Computed values

compound	method	calculated energy gap [eV]	lab value
alpha-Ti₃AlC₂	DFT-r2SCAN	0.00	band gap = 0 eV (MAX phase, a metal, no gap)